Calculated properties

Sc6NiSi3 (Amm2); GGA-PBE; net magnetic moment 0.00 μB per atom
alpha-NaFeO2-type HfSrN2 (R-3m, #166); r²SCAN; net magnetic moment 0.00 μB per atom
ScCsCl3 (P6_3/mmc, #194); r²SCAN; net magnetic moment 0.00 μB per atom
Sc2PdPt2 (Ama2); r²SCAN; net magnetic moment 0.00 μB per atom
TaFr2OF5 (I4mm, #107); r2SCAN+rVV10; net magnetic moment 0.00 μB per atom
RuK2Br6 (I4/mmm, #139); r2SCAN+rVV10; net magnetic moment 0.00 μB per atom
PbFrI3 (Cmcm, #63); r2SCAN+rVV10; net magnetic moment 0.00 μB per atom
SeBr4 (I-43m); r2SCAN+D4; net magnetic moment 0.00 μB per atom
AsCl5 (I41/amd); r2SCAN+D3; net magnetic moment 0.00 μB per atom
FeCl3 (P-62c, #190); r2SCAN+rVV10; net magnetic moment 0.00 μB per atom
fluorite-type RaF2; r2SCAN0; net magnetic moment 0.00 μB per atom
Zr2Ni2InSb (I-42d); GGA-PBE; net magnetic moment 0.00 μB per atom
IrMg3O6 (R3, #146); r²SCAN; net magnetic moment 0.00 μB per atom
Al2MgGe2N4 (P-3m1, #164); r2SCAN+rVV10; net magnetic moment 0.00 μB per atom
MgCs3Cl5 (I4/mcm, #140); r2SCAN+rVV10; net magnetic moment 0.00 μB per atom
Mn6Sn2B (P-3m1); r²SCAN; net magnetic moment 0.00 μB per atom